Ba2Ag5Sn3 [Ibam] was studied in r2SCAN, where its average Bader volume of Ba equals 27.9 Å³, its average Bader volume of Ag equals 24.4 Å³ and its average Bader volume of Sn equals 28.4 Å³.

Within r2SCAN, Nb2Pt3 [Immm] is found to have an average Bader volume of Nb of 12.8 Å³ and an average Bader volume of Pt of 18.2 Å³.

Within r2SCAN+rVV10, C<sub>12</sub>H<sub>10</sub>Cl<sub>2</sub>N<sub>2</sub> [P-1] is found to have an average Bader volume of C of 8.7 Å³, an average Bader volume of H of 6.3 Å³, an average Bader volume of N of 16.1 Å³ and an average Bader volume of Cl of 28.2 Å³.

Within r2SCAN, scandium vanadium indium nitride (Sc<sub>4</sub>V<sub>2</sub>In<sub>3</sub>N<sub>3</sub>) [C2/c] is found to have an average Bader volume of Sc of 10.4 Å³, an average Bader volume of V of 12.2 Å³, an average Bader volume of In of 27.9 Å³ and an average Bader volume of N of 13.2 Å³.

Pd<sub>8</sub>InGa<sub>2</sub> intermetallic [C2/m] was studied in r2SCAN, where its average Bader volume of Pd equals 16.2 Å³, its average Bader volume of In equals 15.1 Å³ and its average Bader volume of Ga equals 11.3 Å³.

Zr2Co3CuAl2 [P3m1] was studied in r2SCAN, where its average Bader volume of Zr equals 13.8 Å³, its average Bader volume of Co equals 18.2 Å³, its average Bader volume of Cu equals 17.9 Å³ and its average Bader volume of Al equals 9.5 Å³.

yttrium nickel germanide (Y<sub>3</sub>NiGe<sub>3</sub>) [C2/m] was studied in r2SCAN, where its average Bader volume of Y equals 16.4 Å³, its average Bader volume of Ni equals 16.9 Å³ and its average Bader volume of Ge equals 26.1 Å³.

Within r2SCAN+rVV10, LiEuBi intermetallic [Pnma] is found to have an average Bader volume of Li of 4.0 Å³, an average Bader volume of Eu of 23.7 Å³ and an average Bader volume of Bi of 53.5 Å³.